First-principles data

Ba2SrGa2AsP3 (No. 8) was studied in SevenNet-0 (machine-learned potential), where its B_0 equals 35 GPa.

Within DFT (PBEsol), Ba2MgO2Cl2 (No. 12) is found to have a B_0 of 39 GPa.

ZnPtO3 (R3c) was studied in DFT (PBEsol), where its B_0 equals 213 GPa.

Within DFT (PBEsol), NaAg3Cl2I2 (No. 5) is found to have a B_0 of 17 GPa.

Ga4AlP2Bi3 (R3m) was studied in SevenNet-0 (machine-learned potential), where its B_0 equals 41 GPa.

Within DFT (PBEsol), Sc3Bi2AgSe8 (No. 160) is found to have a B_0 of 56 GPa.

Within DFT (PBEsol), AgZnPO4 (No. 82) is found to have a B_0 of 81 GPa.

Within SevenNet-l3i5 (machine-learned potential), Sr2SnO2Se2 (No. 12) is found to have a B_0 of 43 GPa.

ZnPb3S4 (No. 12) was studied in HSE06 hybrid DFT (remark: doubtful: it relaxed to a cell whose proportions differ from the given one's by over 8%), where its B_0 equals 25 GPa.

In3P2As (No. 186) was studied in PET-MAD-S 1.6+D3(BJ) (machine-learned potential), where its B_0 equals 64 GPa.

ZnAl2TiO6 (No. 146) was studied in MACE-MPA-0 (machine-learned potential), where its B_0 equals 188 GPa.

Within HSE06 hybrid DFT, MoSi2C3 (P63mc) is found to have a B_0 of 235 GPa.